RbK2H3 (space group Immm, orthorhombic); r²SCAN; distance to the next valence band 0.01 eV
HgBeS2 (space group Pna2_1, orthorhombic); r2SCAN shifted to the HSE06 gap; refractive index at long wavelengths 2.52; electronic permittivity 6.34; refractive index at 589 nm 2.69; birefringence at long wavelengths 0.114; birefringence at 589 nm 0.155; onset of direct absorption at 1 per μm 2.64 eV
AlPS4 (space group P222); r2SCAN+SOC; valence spin splitting 0.00 meV; conduction spin splitting 1 meV
C15 MgZn2 (space group Fd-3m); r²SCAN; colour CIELAB (L*) 92; colour CIELAB (a*) -1; colour CIELAB (b*) -1; colour CIELAB (C*) 2